Within r²SCAN, TaNi7P2 (I4/mmm) is found to have a shear modulus of 69 GPa and a Young's modulus of 187 GPa.
Within r²SCAN, AlSc3O6 (R-3) is found to have a shear modulus of 95 GPa and a Young's modulus of 246 GPa.
Within r2SCAN+U, Ni6In2O9 (R-3) is found to have a bulk modulus of 172 GPa.
Within derived from HSE06, and from the study of self-trapping (r2SCAN, with the carrier's self-interaction removed), with any spin-orbit correction, ZrSrTeO6 (P312) is found to have a theoretical band gap, with any spin-orbit shift, less the depth of the self-trapped electron's level of 2.65 eV.
NiZnNa2O4 (P2/c) was studied in r2SCAN+U, where its bulk modulus equals 130 GPa.
Within r2SCAN+rVV10, the neutral W vacancy (V_W) in WCsS3 (Immm) is found to have a change of the net moment by a vacancy of 0.00 μB.
Within r²SCAN, the (013) surface of Re5PtB (Cmcm) is found to have a work function of 5.13 eV.
A (10-10) slab of trigonal selenium (P3121) was studied in r2SCAN+rVV10, where its ionization potential equals 5.33 eV. Experimentally, Se (P3121) has an ionisation energy of 6 eV (photoemission threshold).
Nb3IrCr2O12 (I41md) was studied in r2SCAN+U, where its formation energy equals -2.51 eV/atom.
Hg2Ba9Te9 (P4/mmm) was studied in r2SCAN+rVV10, where its volume equals 41.4 Å³/atom.
Within r2SCAN+rVV10, GaAg11GdAs3Se16 (Cm) is found to have a density of 6.02 g/cm³, an energy above competing phases of 75 meV/atom and a cohesive energy of 3.21 eV/atom.
Within r²SCAN, a (001) slab of BiTa2 (P4/nmm) is found to have a work function of 4.04 eV.
Within r²SCAN, TcRe3C2 (P-3m1) is found to have a volume of 11.4 Å³/atom.
Within r²SCAN, ZnAg3 (P-6m2) is found to have a density of 9.76 g/cm³, a cohesive energy of 2.52 eV/atom and a states at Fermi level of 0.314 per eV per atom.
Within r²SCAN, a (100) slab of Ti3Ca4O10 (P21/c) is found to have an ionization potential of 4.58 eV.
Within DD-r2SCANH with spin-orbit coupling, aluminum monobromide (AlBr) (F-43m) is found to have a theoretical band gap of 2.70 eV.
Within r2SCAN+rVV10, Zr3Rh4Te4 (P-43m) is found to have a density of 8.07 g/cm³, an energy above competing phases of -64 meV/atom and a cohesive energy of 5.60 eV/atom.
A (001) slab of HfTh3Li8Te12 (C2) (slab: large) was studied in the study of adsorption in HSE06+D4 (starting from r2SCAN's structures), where its adsorption energy of CO by HSE06+D4 equals -0.94 eV.
Within RPBE, a (001) slab of TiMnN2 (P4/mmm) (slab: large) is found to have an adsorption energy of O by RPBE of 1.39 eV, an adsorption energy of H2O by RPBE of -0.10 eV and an adsorption energy of O less that of H2O by RPBE of 1.49 eV.
Within HSE, CuLuBaSe3 (Cmcm) is found to have a theoretical least direct gap of 2.09 eV.
Within r2SCAN+rVV10, Rh2Ge3Te3 (P-1) is found to have a bulk modulus of 93 GPa.
Within r²SCAN, Pt2Ir6B8IBr2 (P-1) is found to have a bulk modulus of 44 GPa.
A (110) slab of Hf2Sb (P4/nmm) was studied in GGA-PBEsol, where its surface energy equals 1.51 J/m2.
Within HSEsol, Tc3Mo2WRbCsSb3Se3 (P21/m) is found to have a theoretical band gap of 0.45 eV.